DFT results

EAM (force field) predicts that the (100) surface of D023 ZrAl3 [I4/mmm] (10.0 Å film) has a specific surface energy of 1.03 J m-2.
PBEsol predicts that the In2Ga2BAs5(100) surface [I-4m2] (4.0-Å-thick slab) has a specific surface energy of 0.49 J m-2.
HSE06 gives the ZrAuZn2(110) surface [F-43m] (4.5-Å-thick slab) (remark: doubtful: it includes the strain energy of another functional's geometry) a specific surface energy of 1.20 J m-2.
PET-OMat-S (machine-learned potential) gives the (110) surface of RuPtNi2 [P4/mmm] (5.6 Å film) a specific surface energy of 2.38 J m-2.
r2SCAN gives the (010) surface of V4Rh [C2/m] (8.3 Å film) a specific surface energy of 2.82 J m-2.
HSE06 predicts that the BeCdSe2(110) surface [I-42d] (4.0-Å-thick slab) has a specific surface energy of 0.31 J m-2.
MACE-MPA-0 (machine-learned potential) predicts that the Mn4CuAl5(110) surface [P4/mmm] (5.8-Å-thick slab) has a specific surface energy of 1.67 J m-2.
SevenNet-l3i5 (machine-learned potential) gives the WRh3(100) surface [Pmmn] (10.8-Å-thick slab) a specific surface energy of 1.82 J m-2.
PBEsol gives the Ba2InO4(001) surface [I4/mmm] (19.8-Å-thick slab) a specific surface energy of 0.54 J m-2.
PET-MAD-S 1.6 (machine-learned potential) predicts that the VIr3In2(101) surface [P4/mmm] (8.4-Å-thick slab) has a specific surface energy of 2.04 J m-2.
HSEsol gives the (100) surface of Ti2Pt2In [P4/mbm] (11.0 Å film) (remark: doubtful: it includes the strain energy of another functional's geometry) a specific surface energy of 2.27 J m-2.
AM05 gives the TiRhCu(110) surface [I4mm] (11.1-Å-thick slab) (remark: doubtful: it includes the strain energy of another functional's geometry) a specific surface energy of 2.18 J m-2.